{"formula": "gas-phase formation of BH₂Br and AlH₂Br from BHBr₂ and AlH₃ via ligand exchange", "xc": "ωB97X-D3(BJ)", "B-H distance (new bond in the first product) [Å]": 1.19, "B-H Mayer bond order (new bond in the first product)": 0.98, "Hirshfeld charge on the B in the first product [e]": 0.15, "Al-Br distance (new bond in the second product) [Å]": 2.25, "Al-Br Mayer bond order (new bond in the second product)": 1.18, "Hirshfeld charge on the Al in the second product [e]": 0.49}